Ir(CH3C(O)CC(CH3)O)(C2H4)2(ads) → Ir(C2H4)2(ads) + CH3C(O)CC(CH3)O(ads) on Ir(111) | harmonic transition-state theory on optB88-vdW//rev-vdW-DF2 (remark: the same calculation in rev-vdW-DF2 missed its lab check on barriers; no saddle, as the path falls straight to the products) | log10 k_fwd (s⁻¹) at 200 °C 13.0 | log10 k_fwd (s⁻¹) at 300 °C 13.1 | log10 k_fwd (s⁻¹) at 400 °C 13.0 | log10 of the backward rate constant in site⁻¹ s⁻¹ at 300 °C and unit coverages 7.6
NH3* + Br* → NH2* + HBr* step on the (100) surface of TiN with mixed N/Ti termination | harmonic transition-state theory on r2SCAN+rVV10//rev-vdW-DF2 (remark: the same calculation in rev-vdW-DF2 missed its lab check on barriers; freeing the products takes more than this barrier; a lower minimum lies just before the saddle; no saddle was found on the path; a reactant or product has no intact minimum) | log10 of the forward rate coefficient in s⁻¹ per surface site at 200 °C, for unit coverages of the reactants -8.4 | log10 of the forward rate coefficient in s⁻¹ per surface site at 300 °C, for unit coverages of the reactants -4.5 | log10 of the forward rate coefficient in s⁻¹ per surface site at 400 °C, for unit coverages of the reactants -1.7